Computed values

| compound | case | method | remark | result |
|---|---|---|---|---|
| substrate-free ZrO2 film 8 cation layers thick, cut parallel to the (100) plane of the tetragonal P42/nmc crystal | indices for (a, b, c) = (3.6, 3.6, 5.2) Å, 2 H2O(ads) per 37 Å² on each side | r2SCAN+rVV10 | not checked against measurements | interlayer spacing between cation layers 1 and 2 (numbered from the surface, averaged over both faces) 1.502 angstrom; interlayer spacing between cation layers 2 and 3 (numbered from the surface, averaged over both faces) 2.012 angstrom; interlayer spacing between cation layers 3 and 4 (numbered from the surface, averaged over both faces) 1.680 angstrom; interlayer spacing between cation layers 4 and 5 (numbered from the surface, averaged over both faces) 1.905 angstrom |
| polar o-phase (Pca21) HfO2 (101) film with 5 layers of metal ions and vacuum on both sides | bulk polarization along c, pristine surfaces | r2SCAN+rVV10 | not checked against measurements; it may have no barrier to the lower form; only metastable | separation of cation layers 1 and 2 (layer 1 at the face with positive polarization charge) 1.961 angstrom; separation of cation layers 2 and 3 (layer 1 at the face with positive polarization charge) 1.666 angstrom; separation of cation layers 3 and 4 (layer 1 at the face with positive polarization charge) 1.871 angstrom; separation of cation layers 4 and 5 (layer 1 at the face with positive polarization charge) 1.656 angstrom |
| polar o-phase (Pca21) Hf0.5Zr0.5O2 (011) film with 8 layers of metal ions and vacuum on both sides | polar axis c, Hf and Zr in alternate planes, at -3% biaxial strain, with 1 × (OH⁻ added on the positive face and H⁺ added on the negative face) per 35 Å² cell | r2SCAN+rVV10 | not checked against measurements | separation of cation layers 1 and 2 (layer 1 at the face with positive polarization charge) 1.447 angstrom; separation of cation layers 2 and 3 (layer 1 at the face with positive polarization charge) 2.018 angstrom; separation of cation layers 3 and 4 (layer 1 at the face with positive polarization charge) 1.794 angstrom; separation of cation layers 4 and 5 (layer 1 at the face with positive polarization charge) 1.872 angstrom; separation of cation layers 5 and 6 (layer 1 at the face with positive polarization charge) 1.811 angstrom; separation of cation layers 6 and 7 (layer 1 at the face with positive polarization charge) 1.965 angstrom |